Relaxed structures from a DFT study of Al(iPr-amd)Cl2 adsorbed on Al/Cu-terminated θ-CuAl2(101)

They can include metastable forms and reference structures, such as a clean host or a free molecule. Learned potentials proposed many of the starting structures, and made any amorphous part.

A slab (Al65C8Cl2Cu32H17N2), relaxed in rev-vdW-DF2 with the first 40 atoms held:
126
Lattice="14.366 0 0 -5.9777 13.0633 0 0 0 25" pbc="T T F"
Al 4.841 0.175 6
Al 9.481 1.808 6
Al -0.245 3.441 6
Al 4.395 5.074 6
Al 9.035 6.707 6
Al -0.691 8.339 6
Al 3.949 9.972 6
Al 8.589 11.605 6
Cu 0.677 1.055 6.348
Cu 5.317 2.688 6.348
Cu 9.958 4.321 6.348
Cu 0.232 5.954 6.348
Cu 4.872 7.587 6.348
Cu 9.512 9.22 6.348
Cu -0.214 10.852 6.348
Cu 4.426 12.485 6.348
Al 12.49 0.901 6.696
Al 2.764 2.534 6.696
Al 7.404 4.167 6.696
Al -2.322 5.8 6.696
Al 2.318 7.433 6.696
Al 6.958 9.066 6.696
Al -2.768 10.699 6.696
Al 1.872 12.332 6.696
Al 7.045 1.556 7.896
Al 11.685 3.189 7.896
Al 1.959 4.822 7.896
Al 6.599 6.455 7.896
Al -3.127 8.088 7.896
Al 1.513 9.721 7.896
Al 6.153 11.353 7.896
Al -3.573 12.986 7.896
Cu 4.492 1.402 8.244
Cu 9.132 3.035 8.244
Cu -0.594 4.668 8.244
Cu 4.046 6.301 8.244
Cu 8.686 7.934 8.244
Cu -1.04 9.567 8.244
Cu 3.6 11.2 8.244
Cu 8.24 12.833 8.244
Al 10.036 0.635 8.61
Al 0.316 2.285 8.58
Al 4.929 3.907 8.584
Al 9.584 5.545 8.587
Al -0.136 7.177 8.576
Al 4.503 8.802 8.591
Al 9.148 10.456 8.58
Al -0.582 12.071 8.591
Al 12.487 0.879 9.74
Al 7.38 4.09 9.721
Al 6.938 9.053 9.739
Al 2.742 2.479 9.772
Al -2.338 5.757 9.751
Al 2.29 7.38 9.765
Al -2.787 10.651 9.753
Al 1.851 12.277 9.766
Cu 3.634 0.092 10.144
Cu -1.448 3.372 10.139
Cu -1.893 8.261 10.138
Cu 2.736 9.899 10.143
Cu 8.278 1.715 10.151
Cu 3.181 4.998 10.159
Cu 7.83 6.652 10.187
Cu 7.382 11.56 10.17
Al 5.726 1.498 10.507
Al 10.369 3.145 10.487
Al 0.626 4.79 10.5
Al 5.271 6.416 10.522
Al 9.927 8.066 10.509
Al 0.19 9.695 10.509
Al 4.828 11.353 10.511
Al -4.897 12.969 10.516
Al 4.875 3.819 11.614
Al 9.541 5.465 11.601
Al -0.218 7.124 11.644
Al 4.451 8.777 11.578
Al 9.067 10.376 11.633
Al 9.972 0.593 11.686
Al 0.217 2.216 11.672
Al -0.657 12.001 11.662
Cu 7.005 5.184 11.946
Cu 7.434 0.33 12.041
Cu 12.064 1.986 11.996
Cu 2.334 3.607 12.039
Cu -2.733 6.877 12.029
Cu 1.91 8.509 12.029
Cu 6.551 10.16 11.994
Cu -3.191 11.776 12.026
Al 12.044 4.48 12.339
Al 2.223 6.1 12.349
Al -2.732 9.39 12.319
Al 2.756 1.218 12.351
Al 7.397 2.82 12.351
Al 6.996 7.789 12.364
Al 1.891 11.009 12.361
Al 6.537 12.673 12.41
H 4.869 6.444 13.596
H 10.218 7.301 14.4
N 7.114 7.803 14.384
Al 6.718 9.959 14.407
H -4.396 11.59 14.484
Cl 6.997 12.474 14.637
C 4.978 6.558 14.687
H 6.944 5.71 14.76
H 9.049 6.106 15.004
H 4.425 7.453 15.006
C 8.35 8.137 14.951
C 6.442 6.64 15.092
H 4.521 5.671 15.151
C 9.427 7.123 15.158
N 8.454 9.417 15.206
H -3.843 9.336 15.547
C -4.402 11.398 15.566
Cl 5.059 10.011 15.788
C 9.664 9.941 15.887
H -3.4 11.641 15.951
H -5.126 12.075 16.037
H 9.898 7.195 16.146
C 6.552 6.762 16.613
H 7.59 6.726 16.973
H 6.09 7.697 16.96
H 6.018 5.92 17.077
C 9.47 9.759 17.398
H 9.304 8.709 17.675
H 8.6 10.342 17.734
H -4.007 10.123 17.933

A slab (Al65C8Cl2Cu32H17N2), relaxed in rev-vdW-DF2 with the first 40 atoms held:
126
Lattice="14.366 0 0 -5.9777 13.0633 0 0 0 25" pbc="T T F"
Al 4.841 0.175 6
Al 9.481 1.808 6
Al -0.245 3.441 6
Al 4.395 5.074 6
Al 9.035 6.707 6
Al -0.691 8.339 6
Al 3.949 9.972 6
Al 8.589 11.605 6
Cu 0.677 1.055 6.348
Cu 5.317 2.688 6.348
Cu 9.958 4.321 6.348
Cu 0.232 5.954 6.348
Cu 4.872 7.587 6.348
Cu 9.512 9.22 6.348
Cu -0.214 10.852 6.348
Cu 4.426 12.485 6.348
Al 12.49 0.901 6.696
Al 2.764 2.534 6.696
Al 7.404 4.167 6.696
Al -2.322 5.8 6.696
Al 2.318 7.433 6.696
Al 6.958 9.066 6.696
Al -2.768 10.699 6.696
Al 1.872 12.332 6.696
Al 7.045 1.556 7.896
Al 11.685 3.189 7.896
Al 1.959 4.822 7.896
Al 6.599 6.455 7.896
Al -3.127 8.088 7.896
Al 1.513 9.721 7.896
Al 6.153 11.353 7.896
Al -3.573 12.986 7.896
Cu 4.492 1.402 8.244
Cu 9.132 3.035 8.244
Cu -0.594 4.668 8.244
Cu 4.046 6.301 8.244
Cu 8.686 7.934 8.244
Cu -1.04 9.567 8.244
Cu 3.6 11.2 8.244
Cu 8.24 12.833 8.244
Al 10.036 0.635 8.612
Al 0.316 2.284 8.581
Al 4.932 3.908 8.585
Al 9.585 5.544 8.588
Al -0.134 7.175 8.576
Al 4.503 8.802 8.591
Al 9.149 10.455 8.577
Al -0.581 12.073 8.591
Al 12.487 0.873 9.748
Al 7.381 4.092 9.729
Al 6.937 9.051 9.739
Al -2.788 10.659 9.747
Al 2.744 2.477 9.776
Al -2.339 5.755 9.754
Al 2.292 7.38 9.765
Al 1.851 12.279 9.765
Cu 3.634 0.093 10.15
Cu -1.45 3.371 10.14
Cu -1.892 8.258 10.132
Cu 2.735 9.9 10.141
Cu 8.281 1.715 10.155
Cu 3.182 4.996 10.158
Cu 7.83 6.65 10.186
Cu 7.39 11.558 10.162
Al 5.727 1.5 10.511
Al 10.367 3.143 10.494
Al 0.626 4.792 10.499
Al 5.272 6.415 10.524
Al 9.924 8.065 10.508
Al 0.191 9.697 10.509
Al 4.832 11.362 10.51
Al -4.895 12.969 10.515
Al 4.875 3.823 11.623
Al 9.538 5.466 11.61
Al -0.218 7.127 11.646
Al 4.456 8.778 11.565
Al 9.071 10.38 11.636
Al 9.988 0.583 11.7
Al 0.22 2.222 11.663
Al -0.658 12.001 11.666
Cu 7.439 0.332 12.043
Cu 12.066 1.979 12.003
Cu 2.337 3.606 12.04
Cu 7.002 5.194 11.958
Cu -2.735 6.88 12.03
Cu 1.913 8.51 12.027
Cu 6.546 10.167 11.98
Cu -3.194 11.781 12.039
Al 12.042 4.48 12.34
Al 2.224 6.099 12.347
Al -2.723 9.399 12.287
Al 2.742 1.212 12.367
Al 7.401 2.827 12.351
Al 7.001 7.788 12.377
Al 1.899 11.011 12.359
Al 6.622 12.672 12.421
H 4.849 6.508 13.634
H 10.18 7.189 14.449
N 7.116 7.851 14.409
Al 6.755 9.978 14.363
Cl 7.413 12.537 14.549
C 4.942 6.687 14.718
H 6.875 5.78 14.864
H 4.417 7.62 14.969
C 8.369 8.172 14.976
H -3.076 9.13 15.016
H 8.934 6.111 15.104
C 6.4 6.74 15.149
H -4.693 11.118 15.078
H 4.44 5.851 15.227
C 9.386 7.103 15.216
N 8.474 9.459 15.167
Cl 5.133 10.245 15.753
C 9.56 10.261 15.766
C -3.434 9.616 15.935
H 9.86 7.178 16.2
H -2.717 10.413 16.178
C 6.486 6.925 16.665
H -3.409 8.889 16.759
H 7.518 6.895 17.043
H 6.03 7.879 16.963
H 8.072 11.294 17.001
C 9.04 10.788 17.11
H 5.935 6.11 17.156
H -4.605 11.503 17.53
H 8.919 9.956 17.821

A slab (Al65C8Cl2Cu32H17N2), relaxed in rev-vdW-DF2 with the first 40 atoms held:
126
Lattice="14.366 0 0 -5.9777 13.0633 0 0 0 25" pbc="T T F"
Al 4.841 0.175 6
Al 9.481 1.808 6
Al -0.245 3.441 6
Al 4.395 5.074 6
Al 9.035 6.707 6
Al -0.691 8.339 6
Al 3.949 9.972 6
Al 8.589 11.605 6
Cu 0.677 1.055 6.348
Cu 5.317 2.688 6.348
Cu 9.958 4.321 6.348
Cu 0.232 5.954 6.348
Cu 4.872 7.587 6.348
Cu 9.512 9.22 6.348
Cu -0.214 10.852 6.348
Cu 4.426 12.485 6.348
Al 12.49 0.901 6.696
Al 2.764 2.534 6.696
Al 7.404 4.167 6.696
Al -2.322 5.8 6.696
Al 2.318 7.433 6.696
Al 6.958 9.066 6.696
Al -2.768 10.699 6.696
Al 1.872 12.332 6.696
Al 7.045 1.556 7.896
Al 11.685 3.189 7.896
Al 1.959 4.822 7.896
Al 6.599 6.455 7.896
Al -3.127 8.088 7.896
Al 1.513 9.721 7.896
Al 6.153 11.353 7.896
Al -3.573 12.986 7.896
Cu 4.492 1.402 8.244
Cu 9.132 3.035 8.244
Cu -0.594 4.668 8.244
Cu 4.046 6.301 8.244
Cu 8.686 7.934 8.244
Cu -1.04 9.567 8.244
Cu 3.6 11.2 8.244
Cu 8.24 12.833 8.244
Al 10.032 0.643 8.583
Al 0.315 2.267 8.605
Al 4.959 3.92 8.579
Al 9.569 5.542 8.584
Al -0.142 7.184 8.581
Al 4.504 8.809 8.582
Al 9.145 10.43 8.598
Al -0.573 12.089 8.58
Al 2.765 2.514 9.738
Al -2.341 5.727 9.715
Al -2.783 10.682 9.741
Al 12.466 0.842 9.752
Al 7.38 4.114 9.77
Al 2.303 7.394 9.754
Al 6.927 9.009 9.767
Al 1.854 12.285 9.754
Cu 8.269 1.728 10.142
Cu -1.457 3.343 10.135
Cu 3.194 5.006 10.139
Cu 2.742 9.895 10.145
Cu 7.383 11.523 10.148
Cu 3.634 0.132 10.163
Cu 7.817 6.627 10.151
Cu -1.897 8.296 10.2
Al 5.723 1.539 10.517
Al 10.351 3.136 10.493
Al 0.644 4.769 10.485
Al 5.267 6.423 10.514
Al 9.898 8.045 10.526
Al 0.191 9.739 10.521
Al 4.826 11.313 10.501
Al -4.9 12.97 10.511
Al -0.158 7.109 11.542
Al 9.49 5.452 11.639
Al 9.103 10.396 11.597
Al 9.947 0.566 11.65
Al 0.22 2.235 11.657
Al 4.854 3.843 11.676
Al 4.43 8.753 11.651
Al -0.654 12.052 11.675
Cu -2.751 6.813 11.931
Cu 7.437 0.355 12.03
Cu 12.057 1.958 12.027
Cu 2.338 3.616 11.995
Cu 6.968 5.242 12.044
Cu 1.904 8.52 12.036
Cu 6.554 10.139 12.035
Cu -3.155 11.788 11.981
Al 11.99 4.429 12.316
Al 2.315 6.117 12.34
Al 6.475 12.64 12.317
Al 2.675 1.231 12.422
Al 7.395 2.855 12.356
Al 6.929 7.742 12.354
Al -2.73 9.407 12.384
Al 1.895 11.03 12.353
H -1.789 6.845 14.057
Al -2.542 11.683 14.312
H -0.436 9.019 14.448
N -2.454 9.506 14.387
Cl 2.653 0.97 14.725
H 7.872 11.192 14.731
H 10.12 7.584 14.781
C -1.468 7.225 15.041
H -5.766 12.79 15.045
C -1.319 8.744 15.052
Cl -0.576 12.214 15.07
C -3.623 9.592 15.161
H -0.496 6.761 15.268
H 8.82 8.648 15.384
C 9.889 8.402 15.475
N -3.885 10.829 15.491
C 8.237 11.867 15.52
H -2.192 6.872 15.791
H 7.387 12.124 16.169
C -5.029 11.202 16.343
H 10.066 8.044 16.503
C -1.098 9.198 16.498
H -0.978 10.281 16.59
H 8.932 10.276 16.782
H -0.182 8.722 16.877
H -1.928 8.868 17.144
H -4.123 13.031 17.115
C -4.523 12.08 17.489
H -3.732 11.569 18.056
H -5.354 12.3 18.174

A slab (Al65C8Cl2Cu32H17N2), relaxed in rev-vdW-DF2 with the first 40 atoms held:
126
Lattice="14.366 0 0 -5.9777 13.0633 0 0 0 25" pbc="T T F"
Al 4.841 0.175 6
Al 9.481 1.808 6
Al -0.245 3.441 6
Al 4.395 5.074 6
Al 9.035 6.707 6
Al -0.691 8.339 6
Al 3.949 9.972 6
Al 8.589 11.605 6
Cu 0.677 1.055 6.348
Cu 5.317 2.688 6.348
Cu 9.958 4.321 6.348
Cu 0.232 5.954 6.348
Cu 4.872 7.587 6.348
Cu 9.512 9.22 6.348
Cu -0.214 10.852 6.348
Cu 4.426 12.485 6.348
Al 12.49 0.901 6.696
Al 2.764 2.534 6.696
Al 7.404 4.167 6.696
Al -2.322 5.8 6.696
Al 2.318 7.433 6.696
Al 6.958 9.066 6.696
Al -2.768 10.699 6.696
Al 1.872 12.332 6.696
Al 7.045 1.556 7.896
Al 11.685 3.189 7.896
Al 1.959 4.822 7.896
Al 6.599 6.455 7.896
Al -3.127 8.088 7.896
Al 1.513 9.721 7.896
Al 6.153 11.353 7.896
Al -3.573 12.986 7.896
Cu 4.492 1.402 8.244
Cu 9.132 3.035 8.244
Cu -0.594 4.668 8.244
Cu 4.046 6.301 8.244
Cu 8.686 7.934 8.244
Cu -1.04 9.567 8.244
Cu 3.6 11.2 8.244
Cu 8.24 12.833 8.244
Al 10.021 0.654 8.592
Al 0.309 2.276 8.58
Al 4.955 3.903 8.598
Al 9.599 5.558 8.577
Al -0.136 7.177 8.582
Al 4.507 8.797 8.603
Al 9.151 10.448 8.583
Al -0.6 12.07 8.584
Al 7.395 4.139 9.743
Al -2.34 5.755 9.747
Al 6.951 9.047 9.729
Al 1.85 12.264 9.719
Al 12.47 0.862 9.758
Al 2.731 2.476 9.77
Al 2.298 7.378 9.752
Al -2.791 10.645 9.769
Cu 3.618 0.09 10.149
Cu -1.452 3.361 10.142
Cu 3.185 4.998 10.145
Cu -1.899 8.261 10.142
Cu 2.752 9.873 10.138
Cu 7.385 11.542 10.137
Cu 8.265 1.773 10.216
Cu 7.831 6.657 10.161
Al 5.693 1.498 10.515
Al 10.368 3.181 10.517
Al 0.626 4.786 10.497
Al 5.296 6.435 10.53
Al 9.916 8.075 10.514
Al 0.198 9.66 10.493
Al 4.828 11.328 10.492
Al -4.905 12.956 10.51
Al 9.97 0.582 11.631
Al 4.877 3.873 11.579
Al 9.541 5.507 11.623
Al -0.668 11.969 11.62
Al 0.227 2.22 11.651
Al -0.222 7.106 11.651
Al 4.463 8.751 11.664
Al 9.05 10.383 11.668
Cu 7.418 0.289 11.944
Cu 12.068 1.988 12.037
Cu 2.342 3.608 12.033
Cu 7.058 5.222 11.991
Cu -2.733 6.888 12.024
Cu 1.912 8.492 12.028
Cu 6.529 10.164 11.993
Cu -3.198 11.771 12.043
Al 2.261 6.1 12.318
Al 1.887 10.982 12.302
Al 6.5 12.654 12.343
Al 2.72 1.208 12.351
Al 12.061 4.499 12.35
Al 7.059 7.807 12.365
Al -2.773 9.384 12.359
Al 7.223 2.808 12.464
H 6.903 0.205 14.334
Al 7.917 5.051 14.264
H 4.619 6.395 14.369
H 9.045 1.675 14.511
N 7.376 2.901 14.473
Cl 7.657 7.562 14.575
H 5.023 1.71 14.864
H 3.623 5.106 15.086
Cl 9.892 5.113 15.149
C 8.162 1.805 15.163
C 6.285 3.397 15.208
C 7.437 0.461 15.263
C 4.279 5.958 15.32
N 6.411 4.679 15.443
H 2.197 12.728 15.441
C 5.114 2.54 15.576
H 4.182 3.116 15.565
H 3.678 6.715 15.845
H 6.72 0.44 16.097
C 5.476 5.555 16.179
H 6.068 6.466 16.353
H 9.214 3.152 16.539
H 5.239 2.112 16.583
C 8.634 2.224 16.555
H 9.267 1.426 16.97
H 7.778 2.351 17.24
H 4.347 4.197 17.501
C 5.088 5.006 17.553
H 5.973 4.641 18.095
H 4.644 5.82 18.143
